First-principles data

Task: estimate the HSE06 result for zinc-site rhodium (Rh_{Zn}) in B4 zinc monoxide (charge 0, spin 3/2, about C3v symmetry, nucleus: Rh with 4 O at 2.11 to 2.14 Å, part of the defect and with the most spin) (remark: transition-metal guests' couplings missed their lab check; the orbital term is left out, and may be large).
Answer: smallest-magnitude principal value of the ¹⁰³Rh hyperfine tensor 57.4 MHz, second-largest-magnitude principal value of the ¹⁰³Rh hyperfine tensor 57.4 MHz, ¹⁰³Rh principal hyperfine coupling of largest magnitude 60.1 MHz and core-polarisation contribution to the isotropic ¹⁰³Rh hyperfine constant 14.4 MHz